Calculated properties

Crystal, Symmetry, Case, Functional, Remark, Result
InPt9Sn2, P4/mmm, "neutral Pt_Sn defect, 24-atom supercell", PBEsol, -, average DOS within approximately ±0.4 eV of the Fermi level 0.797 states/eV per atom
In2Pt3, P63/mmc, -, vdW-DF-C09, doubtful, average DOS within approximately ±0.4 eV of the Fermi level 0.223 states/eV per atom
Ga3Ni12V, P4/mmm, "Zn_Ni defect (site 2 of 5), with 8.33% zinc", rVV10, -, average DOS within approximately ±0.4 eV of the Fermi level 0.626 states/eV per atom; cell spin magnetic moment 0.000 μB; maximum spin magnetic moment on a single atom 0.000 μB
LaSe8Zr4, R-3m, "Te_Se defect (3-fold site), substituted fraction x = 1/16", r²SCAN+SOC, -, average DOS within approximately ±0.4 eV of the Fermi level 0.430 states/eV per atom